First-principles data

DFT-PBEsol gives RbTlTe (R3m) a mean electron effective mass of 0.36 m_e. revTPSS predicts that InY2AlN4 (I-4) has a mean electron effective mass of 0.34 m_e. OFR2 gives Cs2PtS2 (Immm) (remark: doubtful) a mean electron effective mass of 1.01 m_e. DFT-HSE06 predicts that GaAsO4 (I4_1/amd) has a mean electron effective mass of 0.25 m_e. DFT-r2SCAN predicts that Ba3Be3As2PH3 (R3) has a mean electron effective mass of 0.82 m_e. rVV10 predicts that I4BrCl (C2) has a mean electron effective mass of 0.84 m_e. DFT (LDA) gives BaMgTe2 (R-3m) a mean electron effective mass of 0.33 m_e. HSE06+D3(BJ) gives PCl2Br (P1) a mean electron effective mass of 0.55 m_e. LDA+U gives InBiV2O8 (I-4m2) a mean electron effective mass of 2.05 m_e. DFT-r2SCAN predicts that Na2AgBi (Cmcm) has a mean electron effective mass of 0.18 m_e. PBEsol+D3 predicts that SnZn3Se2STe (Cm) has a mean electron effective mass of 0.26 m_e. r²SCAN+D3(BJ) predicts that PtSeSO8 (Cm) (remark: doubtful: it relaxed to a cell whose proportions differ from the given one's by over 8%) has a mean electron effective mass of 2.11 m_e. r²SCAN+D4 predicts that Ba2MgSeO6 (Fm-3m) has a mean electron effective mass of 0.34 m_e. WC predicts that Zn3SeTe2 (Imm2) has a mean electron effective mass of 0.08 m_e. DFT (LDA) gives K3RbTl4S4 (P3m1) a mean electron effective mass of 0.27 m_e. r²SCAN+D3(BJ) gives Cs2K2OAt2 (I4/mmm) a mean electron effective mass of 0.30 m_e. DFT-PBEsol predicts that In2Al3GaAs4P2 (Cm) has a mean electron effective mass of 0.07 m_e. BLYP predicts that Ag2Pb2Se3 (C2/m) (remark: doubtful: it relaxed to a cell whose proportions differ from the given one's by over 8%) has a mean electron effective mass of 0.17 m_e. DFT-r2SCAN gives Cd6Se3STe2 (C2) a mean electron effective mass of 0.10 m_e. DFT-PBEsol predicts that BaInGeH (P3m1) has a mean electron effective mass of 0.07 m_e. r²SCAN+D4 predicts that Mg6SeS5 (P-62m) has a mean electron effective mass of 0.42 m_e. WC predicts that Ga4SeS3Te2 (Cm) (remark: doubtful) has a mean electron effective mass of 0.40 m_e. DFT-PBEsol predicts that Ba2Ga2TaNbO10 (P-1) has a mean electron effective mass of 0.84 m_e. DFT-PBEsol predicts that Pb2HfOS3 (Immm) has a mean electron effective mass of 0.21 m_e.